crystal	symmetry	case	functional	result
CuHg2AlSe4	Cm, monoclinic	-	HSE	calculated E_g^dir 0.629 eV
1T-NbSe2	P-3m1, trigonal	-	r2SCAN+D3(BJ)	D(E) averaged from about 0.2 eV below to about 0.2 eV above E_F 0.594 states/eV per atom; average band velocity magnitude at E_F 4.593 10⁵ m/s
Be5Fe	F-43m	+3% uniaxial strain along [001], other dimensions held	PET-OMat-S (machine-learned potential)	E(ε) − E(0) 5.011 meV per atom; uniaxial stress σ (positive in tension) 6.409 GPa
ordered Ge0.5Si2.5N4	I-4, tetragonal	-	GGA-PBEsol	lowest zone-centre optic mode frequency (negative when imaginary) 217.4 cm-1; mean electronic dielectric constant ε_∞ 4.881; long-wavelength refractive index n_∞ averaged over polarisation directions 2.209; birefringence (n_e − n_o) 0.000